First-principles data

When ScHf₂CuAu₂Zn₃ [Amm2] is calculated with r²SCAN, the R at λ = 450 nm is 52 %, the R at λ = 550 nm is 56 %, the R at λ = 633 nm is 60 % and the R at λ = 650 nm is 60 %.

We ran r²SCAN on Ca2Cu3Si [Cm] and found that its R at λ = 450 nm is 55 %, its R at λ = 550 nm is 57 %, its R at λ = 633 nm is 58 % and its R at λ = 650 nm is 58 %.

When Sc₆GaP₂Se₃ [C2/m] is calculated with r²SCAN, the R at λ = 450 nm is 32 %, the R at λ = 550 nm is 33 %, the R at λ = 633 nm is 37 % and the R at λ = 650 nm is 37 %.

When Nb2NiS5 [Cmcm] is calculated with r2SCAN+rVV10, the R at λ = 450 nm is 40 %, the R at λ = 550 nm is 40 %, the R at λ = 633 nm is 43 % and the R at λ = 650 nm is 43 %.

We ran r²SCAN on CaAu4In2Al [R-3m] and found that its R at λ = 450 nm is 74 %, its R at λ = 550 nm is 72 %, its R at λ = 633 nm is 72 % and its R at λ = 650 nm is 71 %.

We ran r²SCAN on ZnAl [P4/nmm] and found that its R at λ = 450 nm is 86 %, its R at λ = 550 nm is 81 %, its R at λ = 633 nm is 74 % and its R at λ = 650 nm is 74 %.

When Pd2PtCd [Cmmm] is calculated with r²SCAN, the R at λ = 450 nm is 58 %, the R at λ = 550 nm is 64 %, the R at λ = 633 nm is 67 % and the R at λ = 650 nm is 68 %.

We ran r²SCAN on WMnIr₂ [P4/mmm] and found that its R at λ = 450 nm is 63 %, its R at λ = 550 nm is 63 %, its R at λ = 633 nm is 61 % and its R at λ = 650 nm is 61 %.